Crystal	Symmetry	Case	Method	Result
cubic YZrZn4	F-43m, cubic	with the lattice vectors of YZrAl4	rSCAN	density of states N(E) averaged over approximately E_F ± 0.2 eV 1.198 states/eV per atom
cubic V3PtN	Pm-3m, cubic	-	r2SCAN meta-GGA	density of states N(E) averaged over approximately E_F ± 0.2 eV 0.882 states/eV per atom; arithmetic mean of the Voigt and Reuss shear moduli 117.0 GPa; Hill Young's modulus E_H 306.5 GPa; c11 438.7 GPa; c12 183.0 GPa; c44 110.3 GPa
TiTaS3Se	P3m1	on the lattice of HfTaS3Se	DFT-LDA	density of states N(E) averaged over approximately E_F ± 0.2 eV 0.457 states/eV per atom
tetragonal Cu3Sn	I4/mmm, tetragonal	-	DFT (PBEsol)	density of states N(E) averaged over approximately E_F ± 0.2 eV 0.239 states/eV per atom; ⟨v_F⟩ 9.839 10⁵ m/s; directionally averaged bare plasma frequency 7.684 eV; intraband plasma frequency ω_p (E ∥ ab) 7.796 eV; ω_p ∥ c 7.454 eV; direction-averaged ρλ 9.158 10⁻¹⁶ Ω m²
cubic IrGe2	Fm-3m, cubic	-	HSE06 hybrid DFT	density of states N(E) averaged over approximately E_F ± 0.2 eV 0.371 states/eV per atom
tetragonal Ti2AuAg3	P4mm, tetragonal	with the lattice vectors of Sc2AuAg3	mBEEF	density of states N(E) averaged over approximately E_F ± 0.2 eV 0.631 states/eV per atom; degree of spin polarisation around E_F 41.46 %; largest atomic spin magnetic moment 0.832 μ_B
rhombohedral Li2Cd2PBi	R3m, rhombohedral	-	DFT-LDA	density of states N(E) averaged over approximately E_F ± 0.2 eV 0.050 states/eV per atom
tetragonal LaAg2GeSi	I4mm, tetragonal	under biaxial strain of +1.2% in the (001) plane	rev-vdW-DF2	density of states N(E) averaged over approximately E_F ± 0.2 eV 0.273 states/eV per atom